DFT results

Q: What does r2SCAN+U give for the orthorhombic samarium chromium oxide SmCrO3 (100) surface in Pnma (on: cation) (remark: with the H2O and NH3 split)?
A: The ΔΔE_ads(H2O − NH3) at a metal/metalloid ion site is -0.52 eV.

Q: What does r2SCAN+rVV10 give for KHg(OCN)3 in P21/c?
A: The calculated density is 3.56 g/cc and the cohesion energy is 4.99 eV atom⁻¹.

Task: estimate the r2SCAN result for tetragonal gallium aluminum antimonide Ga3AlSb4 in I-42m.
Answer: average volume per atom 29.0 Å³ per atom

Task: estimate the r2SCAN (on a learned potential's structures, which DFT didn't relax again where its forces were small, with any size correction from that potential's own relaxations) result for monoclinic calcium lanthanum tantalum oxide Ca2LaTaO6 in Pc (ion: Cu, by: interstitial, directions: 1).
Answer: E_m (Cu_i, lowest-barrier path) 0.817 eV

Q: What does r2SCAN give for the (331) surface of Na23Ba6Ag in Fm-3m?
A: The surface energy per unit area is 0.29 J/m^2.

Q: What does r2SCAN+rVV10 give for Sr2Ca2P3 in C2/m?
A: The calculated density is 3.04 g/cc, the signed distance to the hull of all other phases (positive above) is 62 meV/atom and the cohesion energy is 3.98 eV atom⁻¹.

Task: estimate the r2SCAN, against HSE06's band edges result for Co on Fe's site in FeAsTe in P21/c.
Answer: E_C − E_D of the dopant 0.23 eV, deepest defect level measured from the nearest band edge 0.23 eV and acceptor level above the VBM 1.31 eV

Task: estimate the r2SCAN result for monoclinic Cs2SnAs2Se9 in P21.
Answer: ε_elec from r2SCAN 6.24

Task: estimate the r2SCAN result for orthorhombic Sc-Fe-Al compound ScFeAl in Cmcm.
Answer: magnetic moment 0.53 μB per atom

Q: What does r2SCAN+rVV10 give for trigonal strontium zinc arsenide SrZn2As2 in P-3m1?
A: The Wulff shape elongation is 1.05, the equilibrium crystal shape (ECS) flatness is 1, the relative area of the most exposed facet family in the Wulff construction is 87 %, the mean specific surface energy of the Wulff polyhedron is 0.58 J/m^2, the formation energy of a 5 nm nanoparticle is -0.698 eV atom⁻¹ and the Wulff shape sphericity Ψ is 0.84.

Q: What does r2SCAN give for Zr6O11 in Pmm2?
A: The modulus of rigidity (G) is 58 GPa and the Young's modulus is 156 GPa.

Q: What does the study of a defect (r2SCAN, against HSE06's band edges) give for Si-site Ni in tetragonal GeSiS4 in I-4?
A: The formation energy of the defect with the Fermi level at mid-gap, under growth conditions that favour it is 1.69 eV.

Task: estimate the r2SCANh result for triclinic thallium gallium aluminum oxide TlGa28Al3O48 in P1.
Answer: magnetic moment 0.00 μB per atom

Q: What does r2SCAN+U give for cubic lanthanum holmium copper oxide La8HoCu7O24 in Pm-3m (remark: 4f moments left out)?
A: The largest local moment is 0.79 μ_B, the J_s is 0.04 T and the magnitude of the spin polarization at the Fermi level is 21 %.

Q: What does r2SCAN+rVV10, against HSE06's band edges give for O at an interstitial site in monoclinic magnesium cadmium selenide Mg2CdSe3 in Cc?
A: The acceptor level above the VBM is 1.68 eV and the deepest defect level measured from the nearest band edge is 1.20 eV.

Q: What does HSE06 give for rhombohedral lanthanum bismuth gallium oxide La16Bi15GaO48 in R3?
A: The magnetic moment is 0.00 μB per atom.